1. bixbyite indium sesquioxide, defect pair of tin substituting for indium and an indium vacancy: HSE (remark: the host may rearrange around Sn_In–v_In(+1)) metastable charge-state transition level (0/+) referenced to the VBM 1.90 eV, metastable charge-state transition level (0/+) under the CBM 0.71 eV